LiO4PRb2 (Cmc2_1, #36) (gap: HSE06, wavelength: 589, thickness: 500) was studied in r2SCAN+rVV10 with independent particles and HSE06's gap, at 589 nm, where its refractive index n at 589 nm (below the direct band gap) equals 1.59 and its birefringence at 589 nm (if below the direct band gap) equals 0.008.
Hg3Mg8Se12Zn (P1, #1) was studied in HSEsol, where its cell volume per atom equals 26.1 Å³ per atom.
GdLuO3 (Pnma, #62) was studied in DFT-r2SCAN, where its density ρ equals 9.19 g/cm3, its energy relative to competing phases equals 46 meV/atom and its E_coh equals 7.12 eV/atom.
Within DFT-HSE06, CsMg4P3 (R-3m, #166) is found to have a calculated energy gap of 1.82 eV.
Within r2SCAN+rVV10, GeSe2 (Fdd2, #43) is found to have a density ρ of 4.38 g/cm3, an energy relative to competing phases of 6 meV/atom and an E_coh of 3.43 eV/atom. When GeSe2 (amorphous) is measured, the density is 4.16 g/cm³ (293 K). When GeSe2 (phase not stated) is measured, the cohesive energy is 3.14 eV per atom (heats of formation).
Within DFT-r2SCAN, N4O3Si3Y2 (P2_1, #4) is found to have a density ρ of 4.28 g/cm3, an energy relative to competing phases of 1 meV/atom and an E_coh of 6.52 eV/atom.
Within DFT-r2SCAN, In2Pd2Y (P2_1/m, #11) is found to have a cell volume per atom of 21.3 Å³ per atom.
the ordered SbTe0.5S2.5(101) surface (Pmmn, #59) was studied in r2SCAN+rVV10, where its surface energy γ equals 0.22 J m-2.
Within DFT-HSE06, Hf(CN2)2 (Pbcn) is found to have a calculated minimum direct band gap of 4.16 eV and a calculated energy gap including spin-orbit interaction of 4.12 eV.
Within DFT-r2SCAN, the As3GeInZn(130) surface (C222_1, #20) is found to have a r2SCAN molecular adsorption energy of NH3 of -1.17 eV.
Rb2CeO3 (C2/m) was studied in DFT-HSE06, where its calculated energy gap equals 4.02 eV.
Within DFT-r2SCAN, the Co4FeGa(310) surface (C2/m, #12) (slab: large) is found to have an E_ads(O) from r2SCAN of -0.41 eV.
HgTe3Zn2 (Cc, #9) was studied in G0W0 with spin-orbit coupling, where its calculated energy gap equals 1.28 eV.
the Nd3P2Te(10-12) surface (P-3m1, #164) was studied in DFT-r2SCAN, where its work function φ equals 3.10 eV.
GdIn (P4/mmm, #123) was studied in DFT-r2SCAN, where its net spin moment equals 0.00 μ_B/atom.
CdMg2Se2Te (Cmc2_1, #36) was studied in HSEsol, where its net spin moment equals 0.00 μ_B/atom.